First-principles data

With r2SCAN, we obtain for In4Mg2Nb (I4/mmm, No. 139) an ωp of 4.79 eV, a Fermi velocity vF (rms) of 6.60 ×10⁵ m/s, a product of resistivity and mean free path of 15.2 ×10⁻¹⁶ Ω m², a ħω_p,min of 4.19 eV, a max. plasma freq. of 5.06 eV and a resistivity–mean free path product along the best axis of 14.1 ×10⁻¹⁶ Ω m².
With r²SCAN+rVV10, we obtain for Ag3RbTe2 (C2/m, No. 12) a calculated electronic band gap of 0.6 eV.
With r2SCAN, we obtain for CuGa4Rh (I4_1/amd, No. 141) a mean atoms-in-molecules (AIM) charge on Rh of -1.03 e, a mean atoms-in-molecules (AIM) charge on Cu of -0.51 e and a mean atoms-in-molecules (AIM) charge on Ga of 0.39 e.
With r2SCAN, we obtain for Lu3PdRu2 (P4/mmm, No. 123) a zz component of the Ru electric-field-gradient tensor in its principal axis system of 2.22 ×10²¹ V/m², an EFG asymmetry (Ru) of 0.00, a modulus of the ruthenium nuclear quadrupole coupling e²Qq/h of 24.7 MHz, a highest zero-field quadrupole resonance frequency of the Ru nuclei of 7.42 MHz, a zz component of the Pd electric-field-gradient tensor in its principal axis system of -6.32 ×10²¹ V/m² and an EFG asymmetry (Pd) of 0.00.
With r2SCAN, we obtain for F6KNaTh (P-3, No. 147) an average electron effective mass of 11.00 m_0.
Calculations on BPt8Si2 (C2/m, No. 12) with r2SCAN yield a volume-specific absorption cross-section σ_abs/V of a small sphere in H₂O (400–700 nm) of 16 μm²/μm³ and a volume-specific absorption cross-section σ_abs/V of a small sphere in H₂O (700–1350 nm) of 4.8 μm²/μm³.
Calculations on SrV2SbO8 (C2/m) with r²SCAN+U yield a real part of the dielectric function at 633 nm of 3.9 and an Im(ε) at 633 nm of 0.33.
Calculations on AsCuLi2 (P6_3/mmc, No. 194) with r2SCAN yield a real part of the dielectric function at 633 nm of 12 and an Im(ε) at 633 nm of 4.9.
With r²SCAN shifted to the HSE06 gap, we obtain for CuV2O6 (C2/c) a direct-transition absorption onset at α = 1 × 10⁴ cm⁻¹ of 3.80 eV, a calculated onset energy in excess of the band gap Eg of 0.18 eV, a direct-transition absorption onset at α = 10 × 10⁴ cm⁻¹ of 4.02 eV, an absorption coefficient at 589 nm from direct transitions of 0.00 per μm and an ideal solar cell efficiency for a 0.5 μm thick absorber with direct absorption only of 0.3 %.
With r2SCAN, we obtain for Al2NiPd6 (Fmmm, No. 69) a bulk modulus B0 of 171 GPa.
With r2SCAN, we obtain for Ba5Os3O15Cl (P63cm) a second-order elastic constant C11 of 92.9 GPa, a second-order elastic constant C12 of 39.8 GPa, a second-order elastic constant C13 of 37.6 GPa, a second-order elastic constant C33 of 86.5 GPa and a second-order elastic constant C44 of 21.4 GPa.
Calculations on CoO6PdRh2 (Cmmm, No. 65) with r²SCAN+U yield a DOS(EF) of 0.50 per eV per atom.
Calculations on pyroxene CaGe2MnO6 with r²SCAN+U yield a m*h,a of 2.5 m_0 and a mh* (∥ b) of 2.7 m_0.
Calculations on HfK3S8Tb3 (R-3m, No. 166) with r²SCAN+rVV10 shifted to the HSE06 gap yield a RI (long-wavelength limit) of 2.21, an ε∞ of 4.87, a n(589 nm) of 2.33, a long-wavelength Δn of 0.155, a birefringence value (Δn) at λ = 589 nm of 0.201 and a Vd of 13.
Calculations on CNbTi2 (C2/m, No. 12) with r2SCAN yield a mean imaginary dielectric constant ε₂ due to interband transitions at wavelengths of 800 to 2500 nm of 35.
With r2SCAN, we obtain for Pd3Rh2Sc4 (P-3m1, No. 164) an imaginary part of the interband dielectric function at 3 eV of 10 and an imaginary part of the interband dielectric function at 5 eV of 12.
With r²SCAN+rVV10 shifted to the HSE06 gap, we obtain for Al2BaSe4 (I4/m, No. 87) a RI (long-wavelength limit) of 2.28, an ε∞ of 5.21, a n(589 nm) of 2.38, a long-wavelength Δn of 0.054, a birefringence value (Δn) at λ = 589 nm of 0.065 and a Vd of 17.
With r2SCAN, we obtain for Co2Hf8Pt (C2/m, No. 12) a NN Hf–Co separation of 2.38 angstrom and a NN Hf–Pt separation of 2.78 angstrom.
With r2SCAN, we obtain for Mo2N (Pmmn) (remark: metallic, and in good metals electrons carry most of the heat) a κe (Wiedemann–Franz, 300 K) of 28 W/m-K, a B/G of 2.84, a longitudinal sound velocity of 7.05 km/s, a transverse elastic wave velocity vt of 3.45 km/s, a mean acoustic wave velocity of 3.88 km/s, a ΘD of 505 K and a minimum lattice contribution to the thermal conductivity of 1.5 W/m-K.
Calculations on C4H12N2O13Si6 (C2/c, No. 15) with r²SCAN+rVV10 yield a number of 2p electrons per nitrogen atom in filled states of 3.7, a normalized first moment of the occupied N 2p projected density of states about the VBM of -6.22 eV, a number of 1s electrons per hydrogen atom in filled states of 0.6, a normalized first moment of the occupied H 1s projected density of states about the VBM of -5.29 eV, a number of 3p electrons per silicon atom in filled states of 0.9 and a normalized first moment of the occupied Si 3p projected density of states about the VBM of -5.24 eV.
With r2SCAN, we obtain for CuLaSSe2Sn (Cmcm, No. 63) a zz component of the S electric-field-gradient tensor in its principal axis system of -6.66 ×10²¹ V/m², an EFG asymmetry (S) of 0.86, a modulus of the sulfur nuclear quadrupole coupling e²Qq/h of 11.2 MHz and a highest zero-field quadrupole resonance frequency of the S nuclei of 6.24 MHz.
Calculations on Au3Sc2 (I4/mmm, No. 139) with r2SCAN (remark: metallic, and in good metals electrons carry most of the heat) yield a B/G of 2.80, a longitudinal sound velocity of 3.88 km/s, a transverse elastic wave velocity vt of 1.91 km/s, a mean acoustic wave velocity of 2.14 km/s, a ΘD of 240 K and a minimum lattice contribution to the thermal conductivity of 0.61 W/m-K.
With r2SCAN, we obtain for Cu2InPt6 (P4_2/mnm, No. 136) a DOS(EF) of 0.50 per eV per atom.
With r²SCAN+rVV10, we obtain for C10H15NO2S (P2_1, No. 4) a modulus of the sulfur nuclear quadrupole coupling e²Qq/h of 5.71 MHz and a highest zero-field quadrupole resonance frequency of the S nuclei of 3.08 MHz.